Formula, Functional, Specific resistance [fΩ m²]
"a (11-24) grain boundary in Ru, second form", "LDA (CP2K, unrelaxed, basis: double-ζ polarised, grid ry: 600, mesh ang: 28, reach ang: 12, transmission mesh ang: 130)", 0.731
"Rh Σ11(332) GB + C (interstitial, site 1)", "r2SCAN (our DFT code, on a learned potential's structure)", 0.429
Σ5(210) copper grain boundary with carbon occupying interstitial position 1, "LDA (SIESTA, on a learned potential's structure, single-ζ)", 0.636
"Σ3(112) boundary in molybdenum, modeled in a 2-fold cell and decorated with interstitial O in void 1 and interstitial C in void 2", "LDA (CP2K, on a learned potential's structure)", 1.294
Σ17(223) copper grain boundary with oxygen segregated to interstitial site 1, "LDA (SIESTA, on a learned potential's structure, single-ζ)", 0.475
a Σ13(134) grain boundary in Mo, "LDA (CP2K, unrelaxed, basis: double-ζ polarised, mesh ang: 28, reach ang: 12, transmission mesh ang: 130)", 0.77
a Σ13(510) grain boundary in W with Cl in hole 1, "LDA (SIESTA, on a learned potential's structure, basis: double-ζ polarised, mesh ang: 28, transmission mesh ang: 130)", 1.693
Σ3(112) Ir GB with O inserted in cavity 3, "r2SCAN (our DFT code, on a learned potential's structure)", 0.675
a Σ11(332) grain boundary in Mo with C in hole 3 and C for its roomy atom and C for its tight atom, "r2SCAN (our DFT code, on a learned potential's structure, transmission mesh ang: 130)", 1.280
W Σ11(332) GB + Si_i (site 2) + O_i (site 3), "LDA (CP2K, on a learned potential's structure)", 1.715
Mo Σ11(332) GB with S substituted at its most open site and C at its most compressed site, "r2SCAN (CP2K, on a learned potential's structure, mesh ang: 28, transmission mesh ang: 130)", 1.255
a (11-21) grain boundary in Ru with O in hole 1 and C for its roomy atom and S for its tight atom, "r2SCAN (our DFT code, on a learned potential's structure)", 1.241
a Σ5(210) grain boundary in Ir with B in hole 1, "r2SCAN (our DFT code, on a learned potential's structure, mesh ang: 28, transmission mesh ang: 130)", 0.5
2-fold supercell of the (101̄1) ruthenium grain boundary with nitrogen occupying interstice 1, "r2SCAN (CP2K, on a learned potential's structure, mesh ang: 28, transmission mesh ang: 130)", 0.57
Σ5 (210) grain boundary in copper with sulfur replacing the host atom at the spacious site, "LDA (SIESTA, on a learned potential's structure, single-ζ)", 0.831
"(112̄3) GB in Ru with S occupying interstitial sites 1 and 2, the expanded Ru site vacant and O substituting for Ru at the compressed site", "r2SCAN (CP2K, on a learned potential's structure, mesh ang: 28, transmission mesh ang: 130)", 0.919
a Σ7(123) grain boundary in Mo with Cl in hole 1, "r2SCAN (CP2K, on a learned potential's structure, mesh ang: 28, transmission mesh ang: 130)", 1.192
Σ = 11 (113) boundary in cobalt with fluorine segregated to the large-volume substitutional site, "r2SCAN (our DFT code, mesh ang: 32, transmission mesh ang: 130)", 2.190
a Σ9(221) grain boundary in Cu, "LDA (CP2K, unrelaxed, basis: double-ζ polarised, grid ry: 600, mesh ang: 27, reach ang: 12, transmission mesh ang: 130)", 0.252
(101̄3) Ru grain boundary containing one O atom in each of interstitial voids 1 and 3, "r2SCAN (our DFT code, on a learned potential's structure)", 0.84
Σ7(123) tungsten grain boundary containing an interstitial nitrogen impurity at site 1, "r2SCAN (CP2K, on a learned potential's structure, mesh ang: 48, transmission mesh ang: 220)", 1.285
Σ3(112) Ir GB with P inserted in cavity 2, "LDA (SIESTA, on a learned potential's structure, single-ζ)", 0.608
Ru grain boundary on (101̄1) with interstitial hole 1 occupied by C, "r2SCAN (our DFT code, on a learned potential's structure, lead ang: 28, mesh ang: 28, transmission mesh ang: 180)", 0.629
a Σ9(114) grain boundary in Cu with S in hole 1 and C for its roomy atom, "r2SCAN (our DFT code, on a learned potential's structure)", 0.798